| compound | case | functional | remark | ionization energy [eV] |
|---|---|---|---|---|
| WMoO6 | sheet, biaxially strained in plane by +0.8% | DFT (r2SCAN) | doubtful | 8.57 |
| Sn2SeTe | sheet | DFT (PBEsol) | - | 4.04 |
| Sb2S3 (antimony trisulfide) | sheet, constrained to the Sb2Se3 lattice | HSE06@PBE | - | 5.92 |
| WMo2S6 | sheet | DFT (PBEsol) | - | 5.89 |
| As4S3Te3 | sheet, biaxially strained in plane by +1.5% | DFT (PBEsol) | doubtful | 6.00 |
| AmOCl (americium oxychloride) | sheet | rev-vdW-DF2+U+SOC | - | 6.16 |